DFT results

| compound | symmetry | system | functional | remark | result |
|---|---|---|---|---|---|
| F-terminated m-HfO2(-111) (18.3 F nm⁻²) | - | O atom (bonded to C, and to Hf of the surface) of intact adsorbed acetylacetone (enol), surface coverage 0.76 nm⁻² | r²SCAN on r²SCAN+rVV10 geometries | the surface is metastable, as it has a lower form; a bond of the surface opens | ground-state q_Bader(O) -1.21 e; Bader charge of O with the core hole (hole charge included) -0.71 e; Bader electrons gained by the adsorbate upon core-hole creation (overestimates the charge transfer) 0.22 |
| hydroxylated α-Al2O3(0001) (15.3 bridging OH/nm²) | - | surface O atom (bonded to H and 2 Al, and to Ga of the adsorbate; donating 2 H bonds to O; 0.1 Å above the adsorbate-free surface's top heavy atom) beside intact adsorbed GaEt3, surface coverage 0.73 nm⁻² | r²SCAN on r²SCAN+rVV10 geometries | - | ground-state q_Bader(O) -1.48 e; Bader charge of O with the core hole (hole charge included) -0.93 e |
| quartz (silicon(IV) oxide) | P3_221 | complex of a Ge-on-Si substitution and a Mg-on-Si substitution, charge state -2 | DFT (r2SCAN) | - | O QTAIM charge (single atom, 3.1 Å from the defect centre, higher-valued of 2 site types there) -1.49 e; 2-atom average of the Si net atomic charge (Bader) at 3.5 Å from the defect center 3.24 e; Bader effective charge of an individual O atom at a distance of 3.7 Å from the defect center -1.63 e; Bader effective charge of an individual Si atom at a distance of 3.8 Å from the defect center 3.23 e; Bader effective charge of an individual Si atom at a distance of 3.9 Å from the defect center 3.25 e; Bader effective charge of an individual Si atom at a distance of 4.0 Å from the defect center 3.23 e |
| OH-terminated β-Ga2O3(010) with 5.8 terminal and 5.8 bridging hydroxyls per nm² | - | surface O atom (bonded to 2 Ga, and to Ga of the adsorbate; 1.7 Å below the adsorbate-free surface's top heavy atom; one of 2 alike) beside the adsorbed product of the step (O)2GaEt* + H2O → (O)2Ga(OH)* + C2H6 (earlier: GaEt3 binds at O-H and loses Et as C2H6, then the grafted group loses Et as C2H6 to another O-H), surface coverage 0.73 nm⁻² | r²SCAN on r²SCAN+rVV10 geometries | the product may have lower forms | ground-state q_Bader(O) -1.28 e; Bader charge of O with the core hole (hole charge included) -0.78 e; difference between the highest and lowest initial-state O 1s shifts of like atoms 0.09 eV |
| indium gallium zinc oxide | P2/m | complex of interstitial H and an O interstitial, Ga and Zn ordered in rows, charge +1, on the O site with 1 Ga at 1.94 Å and 3 In at 2.21 to 2.23 Å, atom: O with 1 H at 0.99 Å, 2 Ga at 2.00 to 2.02 Å, 1 Zn at 2.16 Å and 1 O at 2.57 Å, 1.0 Å from the defect | DFT (r2SCAN) | - | O Bader charge q (ground state) -1.33 e; O Bader charge variation ΔQ with respect to the perfect lattice -0.03 e |
| monoclinic zirconium(IV) oxide | - | Ge-on-Zr substitution, charge -2, atom: O with 1 Ge at 1.96 Å and 2 Zr at 2.03 to 2.13 Å, 2.0 Å from the defect | DFT (r2SCAN) | - | O Bader charge q (ground state) -1.31 e; O Bader charge variation ΔQ with respect to the perfect lattice -0.01 e |
| amorphous Al2O3 between Mo(110) electrodes with 6.2 more O per nm² | - | O atom (bonded to 1 Si at 1.63 Å and 2 Al at 1.78 to 2.00 Å; bonded to the added Si; 3.3 Å into the amorphous Al2O3 from the electrode's outer plane) at Si on Al's site (2.9 Å into the amorphous Al2O3 from the electrode's outer plane) in a stack | DFT (r2SCAN) | one small model of the interface; the stack has a lower, rebuilt form; includes a wider rearrangement of the stack | q_Bader(O) in the ground state -1.72 e; occupancy gain of the atom carrying the core hole (states within about ±1 eV of EF) 0.00 |
| bare Si(100), with buckled dimers (p(2×2)) | - | O atom (bonded to C) of intact adsorbed CO2, coverage 0.85 per nm² | r²SCAN on r²SCAN+rVV10 geometries | - | ground-state q_Bader(O) -1.14 e |
| ordered Hf0.5Zr0.5O2 | Pc | complex of a vacant O site and interstitial H, polar orthorhombic phase, Hf and Zr in alternate (001) planes, charge -1, on the O site with 2 Hf at 2.13 to 2.25 Å and 2 Zr at 2.13 to 2.26 Å, atom: O with 1 Hf at 2.10 Å and 2 Zr at 2.14 to 2.15 Å, 4.2 Å from the defect | DFT (r2SCAN) | - | O Bader charge q (ground state) -1.33 e; O Bader charge variation ΔQ with respect to the perfect lattice -0.01 e |
| CaF2 | Fm-3m | O on F's site next to a vacancy of F, charge 0, atom: O with 4 Ca at 2.21 to 2.29 Å and 4 F at 2.85 Å, part of the defect | DFT (r2SCAN) | - | O Bader charge q (ground state) -1.46 e |
| bromellite (beryllium monoxide) | - | interstitial H, charge +1, atom: O with 1 H at 0.96 Å and 3 Be at 1.68 Å, 1.0 Å from the defect | DFT (r2SCAN) | - | O Bader charge q (ground state) -1.54 e; O Bader charge variation ΔQ with respect to the perfect lattice 0.18 e |